First-principles data

KMoOCl5 in C2/m, (110) surface by r2SCAN+rVV10 → surface energy 0.12 J/m2
Y3InN in Pm-3m by r²SCAN → volume 22.2 Å³/atom
CuScSe2 in P3m1, trigonal by HSE → theoretical band gap 1.64 eV
V2O5 (vanadium pentoxide) in Pnma, orthorhombic by r2SCAN+U+rVV10 → formation energy -2.24 eV/atom [lab value: V2O5 (Pmmn): formation enthalpy = -2.296 eV/atom (298.15 K)]
Bi3Rh3O11 in Pn-3, (100) surface by GGA-PBEsol (remark: perhaps lowered by a distortion) → surface energy 1.01 J/m2
ZnAlON in Pmc21, temperature: 300, grain: 20 by Boltzmann equation in PET-MAD, on a structure that the potential relaxed and DFT didn't → mean lattice thermal conductivity at 300 K by the Boltzmann equation in a learned potential 29.03 W/(m K), lattice thermal conductivity in its best direction at 300 K by the Boltzmann equation in a learned potential 33.22 W/(m K), lattice thermal conductivity in its worst direction at 300 K by the Boltzmann equation in a learned potential 26.38 W/(m K), ratio of the best direction's lattice thermal conductivity to the worst's at 300 K by the Boltzmann equation in a learned potential 1.26, mean lattice thermal conductivity with one isotope of each element at 300 K by the Boltzmann equation in a learned potential 30.27 W/(m K), mean width of the phonons, as a share of their frequency, at 300 K by the Boltzmann equation in a learned potential 0.98 %
Co4LuZr in F-43m, cubic by r²SCAN → formation energy -0.20 eV/atom
Nb4MoBe2Si in I4/mcm by GGA-PBEsol → resistivity at 300 K 57.6 μΩ cm
Co2B (dicobalt boride) in I4/mcm, tetragonal by phonons alone in PBEsol, with the spins held in order, at 300 K → phonon-limited resistivity at 300 K 15.22 μΩ cm, phonon-limited mean free path of electrons at 300 K 8.5 nm [lab value: resistivity = 33 μΩ cm (298 K)]
B2Mo2Ta5W2 in Cmmm, orthorhombic, spin-orbit: if heavy by the Boltzmann equation for a metal (on r2SCAN's electron-phonon coupling, with PBEsol's spin-orbit correction) → phonon-limited resistivity at 300 K in r2SCAN, with any correction for spin-orbit coupling 8.98 μΩ cm, phonon-limited resistivity at 300 K along the best direction 6.54 μΩ cm, ratio of the highest to the lowest resistivity by direction 4.44, mean free path of electrons at 300 K in r2SCAN, with any correction for spin-orbit coupling 16.8 nm, Drude lifetime of the electrons at 300 K in r2SCAN, with any correction for spin-orbit coupling 21.7 fs, resistivity at 300 K of a square wire 8 nm wide in r2SCAN, with any correction for spin-orbit coupling 17.6 μΩ cm
BeIr2Ti in Fm-3m, cubic by r²SCAN → bulk modulus 261 GPa
Mg2ZnS3 in Cc by r²SCAN → magnetic moment 0.00 μB/atom
LiRh4Ru7 in P-6m2, hexagonal, spin-orbit: if heavy by r²SCAN → phonon-limited resistivity at 300 K along the best direction 7.60 μΩ cm, ratio of the highest to the lowest resistivity by direction 9.03, Drude lifetime of the electrons at 300 K in r2SCAN, with any correction for spin-orbit coupling 10.5 fs, plasma energy in r2SCAN, with any correction for spin-orbit coupling 6.56 eV, resistivity at 300 K of a square wire 8 nm wide in r2SCAN, with any correction for spin-orbit coupling 11.1 μΩ cm
MgO (magnesium oxide) by r2SCAN+rVV10 → magnetic moment 0.00 μB/atom
O3-NaO2Ti by r²SCAN → density 4.02 g/cm³, energy above competing phases -4 meV/atom, cohesive energy 5.56 eV/atom, states at Fermi level 0.29 per eV per atom
Rh4SbSc3Te3Zr in P-42m, tetragonal by r2SCAN+rVV10 → volume 20.5 Å³/atom